First-principles data

We ran PET-OMat-S (machine-learned potential) on PbZn6Te7 in R3m and found that its E_form is -0.42 eV/atom. We ran DFT-r2SCAN on BaNiSn₂ in Cmcm (remark: without LO-TO splitting) and found that its top zone-centre optical mode is 193 cm⁻¹. We ran DFT-HSE06 on Ni2Mo3O8 in P63mc (+2% biaxial strain in the (0001) plane) (remark: doubtful: a label or description may not fit the structure that was computed) and found that its net magnetic moment μ is 0.31 Bohr magnetons per atom. We ran DFT-HSE06 on Hf₂O₈SnZr in I4̄2m and found that its calculated lowest direct bandgap is 5.512 eV. When Co₅Si₃ in Cmmm is calculated with SevenNet-l3i5 (machine-learned potential), the E_form is -0.51 eV/atom. We ran GLLB-SC on O₃PbZr in R3̄ (under uniaxial strain of +1.5% in the [0001] direction) and found that its calculated bandgap energy is 5.10 eV. When HfNbSbZr in I4/mmm is calculated with DFT-PBEsol, the lowest q = 0 optical phonon frequency ν_opt (minus sign if imaginary) is 82.23 cm⁻¹. We ran MACE-MPA-0 (machine-learned potential) on CO₅PuRb in P6₃/mmc (remark: without LO-TO splitting) and found that its top zone-centre optical mode is 1458 cm⁻¹.